formula & system & theory & remark & result \\
\hline
surface decomposition of Al(CH$_3$)$_2$Cl* to Al(CH$_3$)$_2$* + Cl* on the Al termination of Ni$_2$Al$_3$(10-11) & - & rev-vdW-DF2 & this method puts whole depositions too far uphill & ΔE$_r$ (each adsorbed species calculated separately) -0.07 eV \\
reaction Al(C2H5)3* → Al(C2H5)2* + C2H5* on Al-terminated θ-CuAl2(001) precovered with 2.2 Me-amd per nm² & 1.83 nm² cell, Me-amd: N,N'-dimethylacetamidinate & optB88-vdW//rev-vdW-DF2 & the same calculation in rev-vdW-DF2 missed its lab check on clean surfaces' barriers; the layer has a lower arrangement that the search missed; the barrier may be too high, as the path starts above the reactants' lowest state; the saddle has no imaginary mode on a rigid slab; the layer rearranges into a higher form than its reference, and a lower one may exist & transition-state energy relative to the gas-phase reactant -0.82 eV \\
beta-Ga$_2$O$_3$ & Ge-Zn pair (Ge$_\text{Ga}$–Zn$_\text{Ga}$), in its lowest form at each charge & DD-r²SCAN & not checked against measurements & V$_{rel}$ (q = 0) 1.4 Å³; formation energy sensitivity to equibiaxial tensile strain in the (001) plane for the defect with charge 0, ∂E$_{form}$/∂ε -26 meV/%; strain coefficient of the formation energy for uniaxial stress along [100], tension positive, charge state q = 0 -8 meV/% \\
a-Al$_2$O$_3$ with F (reconstructed) & one impact of a neutral 50 eV Ar atom, incident along the normal, aimed at a point 0.1 Å from the highest atom, which is F, on a line that passes 0.07 Å from F 1.3 Å above the top and 0.98 Å from Al at the top, slab at 0 K, depths below the host's highest atom, negative above it & r²SCAN molecular dynamics & one trajectory, not a mean; a learned potential made the glass & kinetic energy of the substrate at t = 38.6 fs 36.55 eV; kinetic energy of the substrate at t = 56.5 fs 26.82 eV; kinetic energy of the substrate at t = 107.3 fs 16.52 eV; kinetic energy of the substrate at t = 198 fs 15.87 eV; kinetic energy of the substrate at t = 278.7 fs 13.25 eV; kinetic energy of the substrate at t = 332.7 fs 11.87 eV \\